Calculated properties

bare TiN(100), inhibitor layer of 1,2,4-triazole (bound by triazole → C2H2N3* + ½ H2), 1.78 nm² cell, 0.6 molecules per nm² by r2SCAN+rVV10 → mean N-Ti bond length to the surface 2.21 Å, average Bader partial charge of the largest surface-bound fragment of a molecule -0.76 e, shift in the slab cell's dipole moment on inhibitor coverage, relative to the uninhibited surface (positive end towards vacuum counted as positive) -0.64 e Å